Simulation summary

formula, case, theory, shortest zinc-silicon distance [Å], shortest zinc-titanium distance [Å], Bader charge on the zinc solute [e], solute-induced expansion normal to the boundary (relative to the clean boundary) [Å]
Zn substitutionals on Ti sites at the (113) TB in C54 TiSi₂, "2.79 solute atoms per nm², with a the shortest axis and c the longest", r2SCAN, 2.48, 3.11, 0.10, 0.04